Computed values

Q: What does r²SCAN give for trigonal LiTbRh₂P₂ (space group P-3m1)?
A: The volume per atom is 15 Å³ per atom.

Task: estimate the HSE result for K2PtCl4 (space group P4/mmm).
Answer: calculated direct gap Eg^dir 3.42 eV

Task: estimate the r²SCAN result for Tc2RuC (space group P63/mmc).
Answer: formation energy per atom 0.0 eV atom⁻¹

Q: What does PBEsol with Hubbard-I f levels give for YbNiH3 (space group Pm-3m)?
A: The calculated Hubbard-I band gap, where it vanishes or is determined by a 4f level is 0.0 eV.

Q: What does GGA-PBE give for BaYSi4 (space group P6/mmm)?
A: The volume per atom is 22 Å³ per atom.

Task: estimate the a learned potential, Reuss's bound at 300 K, on a structure that the potential relaxed and DFT didn't result for orthorhombic Cr₈Al₃B₆ (space group Cmmm).
Answer: Reuss bulk modulus at 300 K from a machine-learning interatomic potential 185 GPa

Q: What does HSE give for BiNbO4 (space group P2/c)?
A: The net spin moment is 0.0 μ_B/atom.

Q: What does r²SCAN give for tetragonal LiC₂O₂ (space group I-4)?
A: The ion-clamped dielectric constant (r²SCAN) is 3.11.

Task: estimate the r²SCAN result for La2NICl2 (space group Ima2).
Answer: net spin moment 0.0 μ_B/atom

Task: estimate the r²SCAN result for Bi2ZnTiO6 (space group I4mm).
Answer: electron density-of-states effective mass 0.36 mₑ, m*e along the lightest axis 0.34 mₑ, largest principal value of the conduction-band effective mass tensor 0.42 mₑ, CB to CB+1 separation ΔE at the CBM k-point 0.57 eV, m*_DOS,h 3.98 mₑ and hole effective mass in the lightest direction 1.46 mₑ

Task: estimate the r2SCAN+rVV10 result for trigonal ZrSeS (space group P-3m1).
Answer: D_calc 4.62 g/cm³, E_compound − E_competing phases 0 meV per atom and cohesive energy (E_coh) 5.60 eV atom⁻¹

Task: estimate the r2SCAN, of the electrons alone, at long wavelengths result for HfZr2N4 (space group R-3m).
Answer: birefringence magnitude 0.269 and n 3.055

Q: What does HSE give for wolframite-type MgWO4 (space group P2/c)?
A: The net spin moment is 0.0 μ_B/atom.

Task: estimate the r²SCAN result for monoclinic NaMo₂S₄ (space group C2/m).
Answer: width of the transparency window above the lowest plasmon 0.05 eV, bandwidth of hyperbolic dispersion 0.28 eV, chroma C* 2, lightness L* 64, a* value -2 and CIE 1976 colour parameter b* 0.00

Task: estimate the r2SCAN+rVV10 result for trigonal Cs₁₂Sn₂Sb₆O (space group P-3m1).
Answer: calculated direct gap Eg^dir 0.85 eV

Q: What does r²SCAN give for tetragonal NaCa₄Pb₁₃Sb₂ (space group P4/m)?
A: The volume per atom is 30 Å³ per atom.

Q: What does r²SCAN give for orthorhombic Hg₂₄Pb₁₇Se₁₁ (space group Amm2)?
A: The volume per atom is 28 Å³ per atom.

Q: What does isotropic Eliashberg theory in PBEsol give for cubic InSn₃Te₄ (space group Pm-3m)?
A: The isotropic Eliashberg Tc is 0.7 K.

Q: What does HSE06, on the structure from r2SCAN+rVV10 give for rhombohedral Rb₂BrCl₅ (space group R-3m)?
A: The electronic contribution to the relative permittivity at the HSE06 level is 3.27.

Task: estimate the HSE result for 3R-copper aluminum oxide.
Answer: calculated direct gap Eg^dir 3.97 eV

Q: What does r2SCAN, for the best-conducting or the mean polarisation give for rhombohedral Th₆SiP₇ (space group R3) (remark: above a zero of ε1 at 0.42 eV that is too damped to count)?
A: The energy of the lowest-lying plasmon mode for the most conducting or the mean polarization is 16.26 eV.

Task: estimate the r2SCAN+rVV10 result for trigonal Li₅AgBr₆ (space group P3m1).
Answer: D_calc 3.40 g/cm³, E_compound − E_competing phases 27 meV per atom and cohesive energy (E_coh) 3.17 eV atom⁻¹

Q: What does r2SCAN, for the best-conducting or the mean polarisation give for orthorhombic LiPtSb (space group Pnma)?
A: The energy of the lowest-lying plasmon mode for the most conducting or the mean polarization is 14.40 eV.

Task: estimate the anisotropic Eliashberg theory in PBEsol result for rhombohedral Sc₂InC (space group R-3m).
Answer: anisotropic Eliashberg Tc 0.0 K